Calculations on CsKPtBi<sub>2</sub> (space group Pmma) with r2SCAN+rVV10 yield an avg. Bader charge (Cs) of 0.71 e, an avg. Bader charge (K) of 0.74 e, an avg. Bader charge (Pt) of -0.86 e and an avg. Bader charge (Bi) of -0.30 e.
With DFT (r2SCAN), we obtain for Ge<sub>2</sub>SbO<sub>6</sub> (space group C2/c) a Ge 4s PDOS per atom integrated over occupied states of 0.5, an occupied Ge 4s band centre relative to E<sub>F</sub> of -10.15 eV, a Ge 4p PDOS per atom integrated over occupied states of 1.0, an occupied Ge 4p band centre relative to E<sub>F</sub> of -6.84 eV, a Sb 5s PDOS per atom integrated over occupied states of 1.3 and an occupied Sb 5s band centre relative to E<sub>F</sub> of -8.21 eV.
Calculations on B2 YbCd with DFT (r2SCAN) yield an interband imaginary permittivity ε″ at 0.5 eV of 90, an interband imaginary permittivity ε″ at 0.75 eV of 54, an interband imaginary permittivity ε″ at 1 eV of 36, an interband imaginary permittivity ε″ at 1.25 eV of 16, an interband imaginary permittivity ε″ at 1.5 eV of 8.6 and an interband imaginary permittivity ε″ at 2 eV of 8.8.
With DFT (r2SCAN), we obtain for LaPdAl<sub>3</sub> (space group Pnma) an avg. Bader vol. (La) of 23.7 Å^3, an avg. Bader vol. (Pd) of 31.9 Å^3 and an avg. Bader vol. (Al) of 15.1 Å^3.
With DFT (r2SCAN), we obtain for Hf<sub>3</sub>NbIn<sub>2</sub> (space group Cmmm) an avg. Bader vol. (Hf) of 18.0 Å^3, an avg. Bader vol. (Nb) of 21.7 Å^3 and an avg. Bader vol. (In) of 24.9 Å^3.
Calculations on K<sub>2</sub>Mn(SO<sub>4</sub>)F<sub>3</sub> (space group P2<sub>1</sub>/c) with r2SCAN+U yield an electron effective mass along [100] of 13 m0.
Calculations on YbMn4Al8 (space group I4/mmm) with DFT (r2SCAN) yield an avg. Bader vol. (Yb) of 15.7 Å^3, an avg. Bader vol. (Mn) of 18.4 Å^3 and an avg. Bader vol. (Al) of 14.0 Å^3.
Calculations on Sr4N2Se (space group Cmcm) with DFT (r2SCAN) yield a B/G of 1.91, a longitudinal wave speed c<sub>L</sub> of 4.50 km/s, a shear sound velocity of 2.50 km/s, an average sound velocity of 2.78 km/s, a Θ<sub>D</sub> of 287 K and a minimum lattice contribution to the thermal conductivity of 0.63 W m-1 K-1.
Calculations on Remeika phase La<sub>3</sub>Ir<sub>4</sub>Sn<sub>13</sub> with DFT (r2SCAN) yield an enthalpy of formation of -0.56 eV per atom.
Calculations on Sc<sub>2</sub>MgRu (space group P4/mmm) with DFT (r2SCAN) yield an avg. Bader vol. (Sc) of 12.9 Å^3, an avg. Bader vol. (Mg) of 23.5 Å^3 and an avg. Bader vol. (Ru) of 31.6 Å^3.
With DFT (r2SCAN), we obtain for Be<sub>2</sub>Am<sub>2</sub>SiO<sub>7</sub> (space group P-42<sub>1</sub>m) a net spin moment of 0.00 Bohr magnetons per atom.
Calculations on AcHBr<sub>2</sub> (space group P6<sub>3</sub>/mmc) with r2SCAN+rVV10 shifted to the HSE06 gap yield an absorption threshold for vertical transitions at α = 1 μm⁻¹ of 5.51 eV, a computed offset of the absorption onset above the band gap of 0.20 eV, an absorption threshold for vertical transitions at α = 10 μm⁻¹ of 5.66 eV, an absorption coefficient at 589 nm from direct transitions of 0.00 per μm and a theoretical maximum power conversion efficiency of a 0.5 μm thick solar cell from direct absorption of 0.0 %.
With DFT (r2SCAN), we obtain for the 193Ir Mössbauer spectrum of HfRhIrZn (space group F-43m) a δ<sub>IS</sub> (Ir, rel. to Ir metal) of 0.09 mm/s and a ΔE<sub>Q</sub>(Ir) of 0.00 mm/s.
With DFT (r2SCAN), we obtain for BiOs2O6 (space group C2/c) a net spin moment of 0.00 Bohr magnetons per atom.
Calculations on Ca<sub>2</sub>GaAlO<sub>5</sub> (space group Ima2) with r2SCAN shifted to the HSE06 gap yield an absorption threshold for vertical transitions at α = 1 μm⁻¹ of 5.21 eV, a computed offset of the absorption onset above the band gap of 0.73 eV, an absorption threshold for vertical transitions at α = 10 μm⁻¹ of 5.94 eV, an absorption coefficient at 589 nm from direct transitions of 0.00 per μm and a theoretical maximum power conversion efficiency of a 0.5 μm thick solar cell from direct absorption of 0.0 %.
With DFT (r2SCAN), we obtain for Cs2K2TeO5 (space group P42/mnm) a modulus of rigidity (G) of 18.2 GPa, an elastic modulus of 47.6 GPa, a ν of 0.30, a crystallographic density D<sub>x</sub> of 4.52 g/cc, an inverse volume compressibility of 39.5 GPa and a universal anisotropy index A^U of 0.75.
With DFT (r2SCAN), we obtain for SrPdAu<sub>4</sub> (space group F-43m) an enthalpy of formation of -0.43 eV per atom.
Calculations on K<sub>7</sub>SrLu<sub>2</sub>B<sub>15</sub>O<sub>30</sub> (space group R32) with DFT (r2SCAN) yield a first-order pressure coefficient of the electronic gap of 12.3 meV/GPa, a computed V(dE_g/dV) of -0.65 eV, a computed direct band gap deformation potential ∂E<sub>g</sub>,dir/∂ln V of -0.57 eV and an inverse volume compressibility of 52.7 GPa.
With DFT (r2SCAN), we obtain for HfPt5Al (space group P4/mmm) an elastic constant C<sub>11</sub> of 324 GPa, an elastic constant C<sub>12</sub> of 175 GPa, an elastic constant C<sub>13</sub> of 161 GPa, an elastic constant C<sub>33</sub> of 300 GPa, an elastic constant C<sub>44</sub> of 105 GPa and an elastic constant C<sub>66</sub> of 130 GPa.
With hybrid DFT (HSE06), we obtain for Ra<sub>2</sub>LuSbO<sub>6</sub> (space group Fm-3m) a computed bandgap of 5.00 eV.
With DFT (r2SCAN), we obtain for KAgSO4 (space group P31c) an E<sub>hull</sub> of 29 meV/atom, an atomization energy per atom of 4.06 eV per atom and a crystallographic density D<sub>x</sub> of 3.56 g/cc.
With DFT (r2SCAN), we obtain for LaGa<sub>3</sub>Ge (space group Cmcm) a Ge quadrupolar coupling constant C<sub>Q</sub> (absolute value) of 38.7 MHz and a highest-frequency Ge NQR line of 5.94 MHz.
Calculations on Zr<sub>2</sub>Sb (space group Pnma) with DFT (r2SCAN) yield an interband imaginary permittivity ε″ at 0.5 eV of 55, an interband imaginary permittivity ε″ at 0.75 eV of 44, an interband imaginary permittivity ε″ at 1 eV of 31, an interband imaginary permittivity ε″ at 1.25 eV of 27, an interband imaginary permittivity ε″ at 1.5 eV of 23 and an interband imaginary permittivity ε″ at 2 eV of 17.
With DFT (r2SCAN), we obtain for Ba<sub>2</sub>Au<sub>3</sub>In<sub>4</sub>Sn (space group P-4m2) a spectral extent of optical hyperbolicity of 0.00 eV and an average interband contribution to Im(ε) in the 800–2500 nm range of 37.
With r2SCAN+rVV10 shifted to the HSE06 gap, we obtain for ordered BiOBr<sub>0.5</sub>Cl<sub>0.5</sub> (space group P4mm) a zero-frequency electronic refractive index of 2.39, a high-frequency relative permittivity of 5.72, a 589 nm refractive index of 2.49, a long-wavelength refractive-index anisotropy of 0.179, a 589 nm birefringence of 0.202 and an Abbe number of 19.
Calculations on K<sub>3</sub>Tl<sub>3</sub>HgBr<sub>8</sub> (space group R-3m) with r2SCAN+rVV10 yield a nearest-neighbour bond length d(Hg–Br) of 2.85 Å, a nearest-neighbour bond length d(K–Br) of 3.23 Å and a nearest-neighbour bond length d(Tl–Br) of 3.30 Å.
Calculations on Zr<sub>8</sub>C<sub>5</sub> (space group R-3m) with DFT (r2SCAN) yield a reflectance at 450 nm of 37 %, a reflectance at 550 nm of 40 %, a reflectance at 633 nm of 45 % and a reflectance at 650 nm of 46 %.
With DFT (r2SCAN), we obtain for La<sub>5</sub>Ru<sub>19</sub>P<sub>12</sub> (space group P-62m) an avg. Bader vol. (La) of 18.7 Å^3, an avg. Bader vol. (Ru) of 15.6 Å^3 and an avg. Bader vol. (P) of 13.9 Å^3.
With DFT (r2SCAN), we obtain for Ca<sub>2</sub>Pd<sub>4</sub>SnSb<sub>3</sub> (space group P-4m2) a g(E<sub>F</sub>) of 0.50 per eV per atom.
Calculations on Ca<sub>3</sub>Al<sub>2</sub>(SO<sub>4</sub>)(OH)<sub>2</sub>F<sub>8</sub>·2H<sub>2</sub>O (space group C2/c) with DFT (r2SCAN) yield an avg. Bader vol. (Ca) of 11.6 Å^3, an avg. Bader vol. (Al) of 3.0 Å^3, an avg. Bader vol. (H) of 1.8 Å^3, an avg. Bader vol. (S) of 3.5 Å^3, an avg. Bader vol. (O) of 15.8 Å^3 and an avg. Bader vol. (F) of 14.1 Å^3.
Calculations on Sr<sub>2</sub>CdRhO<sub>6</sub> (space group P2<sub>1</sub>/c) with DFT (r2SCAN) yield an E<sub>hull</sub> of 4 meV/atom, an atomization energy per atom of 4.53 eV per atom and a crystallographic density D<sub>x</sub> of 6.01 g/cc.
Calculations on Sc<sub>5</sub>RhAg<sub>4</sub> (space group P4/mmm) with DFT (r2SCAN) yield a Sc 3d contribution to N(E<sub>F</sub>) in states per eV per Sc atom of 0.82, a Rh 4d contribution to N(E<sub>F</sub>) in states per eV per Rh atom of 0.55 and an Ag 4d contribution to N(E<sub>F</sub>) in states per eV per Ag atom of 0.065.